Computed values

Within WC, a (001) film of Zr2Ag (about 12 Å thick) is found to have a mean density of states in a window of roughly ±0.2 eV centred on E_F of 1.252 states/eV per atom.
Within r²SCAN+D3(BJ)-ATM, vacancy-ordered double perovskite Cs2PtBr6(1 1 0) surface [Fm-3m, no. 225] (15.0 Å thick) is found to have an electron affinity (EA) of 5.11 eV.
The (001) surface of HfZr2N3 [I4/mmm] (20.6 Å film) was studied in rev-vdW-DF2, where its surface energy per unit area equals 1.89 J m⁻².
Within revPBE, ZrSiC2(11-20) surface [R3m, no. 160] (9.9 Å thick) is found to have an electron affinity (EA) of 2.66 eV.
Within HSE06 hybrid DFT, GeBiSbSe4 [R3m] (remark: doubtful: the step to a band edge, which was taken from another method's bands, may not hold here) is found to have a calculated VBM–CBM gap of 0.17 eV.
Within PBE+D4, O_i^{0} in In2Ga4P3Sb3 [Pmm2, no. 25] (24 atoms per supercell, pure elements as reference) (remark: doubtful: it includes the strain energy of another functional's geometry) is found to have an E_f of -1.62 eV.
ordered CuIn0.5Al0.5O2(11-20) surface [P-3m1, no. 164] (6.2 Å thick) was studied in MACE-MPA-0 (machine-learned potential), where its surface energy per unit area equals 0.64 J m⁻².
Hf2ZrTi2N5 [Imm2] was studied in r2SCAN meta-GGA, where its ΔH_f equals -1.96 eV per atom.
SrPd2Ge2(1 0 0) surface [I4/mmm, no. 139] (4.4 Å thick) was studied in optB88-vdW, where its WF equals 3.78 eV.
Within PBE+D3(BJ), a sheet of NbWN2I2 [Cm, no. 8] (1L) (remark: doubtful: the cells may differ in a second way, such as a distortion that only some of them made, so their differences needn't come from the stated change) is found to have an average nearest-neighbor distance of 2.311 Å, a geometric thickness (center to center of the outermost atoms) of 5.411 Å, a cell parameter a of 3.275 Å and a b-axis lattice constant of 5.069 Å.
IrAuAg2 [Pmm2, no. 25] was studied in DFT-LDA, where its mean density of states in a window of roughly ±0.4 eV centred on E_F equals 0.673 states/eV per atom.
Within optB86b-vdW, LiZnPTeSe3 [P1, no. 1] (remark: doubtful: it includes the strain energy of another functional's geometry) is found to have a ΔH_mix relative to LiZnPTe4 (I-4) and LiZnPSe4 (I-4) of 4.969 meV per atom.
Te_Se in rock-salt YSe [Fm-3m, no. 225] (1 in every 16 substituted) was studied in GGA-PBE, where its ΔE_sub equals 1.10 eV.
Nb2W2Se5Te3 [P3m1] was studied in PBE+D3(BJ) (remark: doubtful), where its mean density of states in a window of roughly ±0.4 eV centred on E_F equals 0.435 states/eV per atom.
Within PET-OMAD-S (machine-learned potential), TlAlSSe [R3m, no. 160] is found to have an average volume per atom of 21.7 A^3/atom.
Within r2SCAN meta-GGA, SnSi5 [Imm2, no. 44] is found to have a cell parameter a of 3.968 Å, a b-axis lattice constant of 11.91 Å, a unit cell dimension c of 5.635 Å, a D_calc of 3.233 g/cm^3, an average nearest-neighbor distance of 2.387 Å and a minimum pair distance r_min (H atoms omitted) of 2.352 Å.
Within GGA-PBE, AlGa2As3 [I-4m2, no. 119] is found to have a K_0 of 63 GPa.
Within GGA-PBE, Cl_S (site 3 of 5) in Mo3S5Se [Cm, no. 8] (x_Cl = 20%) (remark: doubtful) is found to have a total spin moment per cell of 0.263 μB and a largest local spin magnetic moment μ_spin of 0.155 μB.
Within GGA-PBEsol, the (10-10) surface of ZrNbC2 [R-3m] (5.6 Å film) is found to have a mean density of states in a window of roughly ±0.2 eV centred on E_F of 0.553 states/eV per atom.
Sn_In (next to 4 As) in In2GaAs2Sb [P3m1, no. 156] (x_Sn = 25%) was studied in r2SCAN meta-GGA, where its cell parameter a equals 4.396 Å, its unit cell dimension c equals 10.56 Å, its average of the 4 shortest interatomic distances from the doping site equals 2.673 Å and its volume change per atom equals 2.258 %.
Within GGA-PBEsol, rutile IrO2(0 0 1) surface (7.9 Å thick) is found to have a surface energy per unit area of 2.83 J m⁻².
V_C^{0} in Ti2CN [R-3m, no. 166] (28 atoms per supercell, pure elements as reference) was studied in PET-OMat-S (machine-learned potential), where its E_f equals 0.95 eV.
Ag2PdO2(0 1 0) surface [Immm, no. 71] (6.8 Å thick) was studied in GGA-PBE, where its surface energy per unit area equals 0.72 J m⁻².
ordered Cd0.5Zn0.5Se(11-20) surface [P3m1, no. 156] (8.3 Å thick) was studied in GGA-PBEsol, where its average nearest-neighbor distance equals 2.451 Å, its slab thickness d between the centres of the outermost atoms equals 6.896 Å and its minimum nearest-neighbour distance equals 2.372 Å.
Within PBE+D3(BJ), P substituting for S (site 4 of 4) in NbWMo2S8 [Pmm2] (1 in 16) is found to have a ΔE_sub of 1.98 eV.
A neutral Cd vacancy (site 1 of 6) in Cd6S3Se2Te [P3m1] (36-atom cell, from the pure elements) was studied in GGA-PBE, where its E_f equals 3.59 eV.
B_C in Zr2CS MAX phase (1 in every 8 substituted) was studied in PET-OMat-S (machine-learned potential), where its ΔE_sub equals 0.63 eV.
Ru2NiPt3Al6 [Cm, no. 8] was studied in GGA-PBEsol, where its ΔH_f equals -0.86 eV per atom.
V_S^{0} (site 1 of 2) in ordered GaTe0.25Se0.5S0.25 [P3m1, no. 156] (calculated in a cell of 48 atoms) was studied in PBE+D3(BJ), where its average outward breathing displacement of the defect's nearest neighbours equals -0.207 Å and its maximum displacement of a host atom from its unrelaxed position equals 0.210 Å.
Within MACE-MPA-0 (machine-learned potential), Sc substituting for Y in Y3SiN4Br [P-43m] (1 in 12) is found to have a ΔE_sub of 0.40 eV.
ordered WTe1.5Se0.5 [P3m1, no. 156] was studied in optB86b-vdW, where its average volume per atom equals 24.2 A^3/atom.
Within vdW-DF-C09, the (110) surface of CoAgAl2 [P4/mmm] (4.0 Å film) (remark: doubtful) is found to have a spin polarisation in the vicinity of the Fermi level of -8.06 %.